DFT results

- B1 K1 O2 in Fd-3m, no. 227: PET-OMat-S (machine-learned potential) (remark: without LO-TO splitting) highest optical phonon frequency at Γ 1028 1/cm
- Cu2 Ni6 Pd1 Sn3 in P-3m1, no. 164, at 6 GPa: r²SCAN average volume per atom 12.8 Å3/atom